Calculated properties

Task: estimate the DFT (PBEsol) result for the band of the Si-O stretch of OH bonded to Si (mixed with the motion of the slab's own bonds; the lower in wavenumber of 2 such; one mode per cell) at the reacting site before the step Hf-O-H* + SiMe3(NMe2) → Hf-O-SiMe3* + HNMe2 (earlier: HfCl4 binds at O-H and loses Cl as HCl, then H2O replaces the grafted group's Cl with OH, releasing HCl (three times)) on hydroxylated α-cristobalite SiO<sub>2</sub>(101) (single silanols, 4.9 OH/nm²) (1.6 nm² supercell) (remark: not checked against measurements).
Answer: IR intensity per cell from the dynamic dipole normal to the surface 48 km/mol

Q: What does r2SCAN+rVV10 give for the band of the bend of NH bonded to two Si (the higher in wavenumber of 2 such; 2 modes per cell) at the reacting site before the step N-H* + MoCl5 → N-MoCl4* + HCl on (0001)-oriented β-Si<sub>3</sub>N<sub>4</sub> with 6.0 NH<sub>2</sub> and 6.0 NH surface species per nm² (1.5 nm² supercell) (remark: not checked against measurements)?
A: The IR intensity per cell from the dynamic dipole normal to the surface is 29 km/mol.

Task: estimate the r2SCAN+rVV10 result for the band of the bend of SiH bonded to three Si (2 modes per cell) at the reacting site before the step Si-H* + BCl3 → Si-BCl2* + HCl on H–Si(100)(2×1) with one Si–H bond per dimer atom (1.2 nm² supercell) (remark: not checked against measurements).
Answer: IR intensity per cell from the dynamic dipole normal to the surface 0.2 km/mol

Task: estimate the rev-vdW-DF2 result for the band of the antisymmetric deformation of CH3 bonded to N (mixed with the umbrella of CH3 bonded to N; the higher in wavenumber of 2 such; 15 modes per cell) at the reacting site after the step Ti(NMe2)4 → Ti(NMe2)3* + NMe2* on Ru(0001), with a quarter layer of O in hcp hollows (2×2) (1.0 nm² cell) (remark: not checked against measurements; the product may have lower forms).
Answer: IR intensity per cell from the dynamic dipole normal to the surface 15 km/mol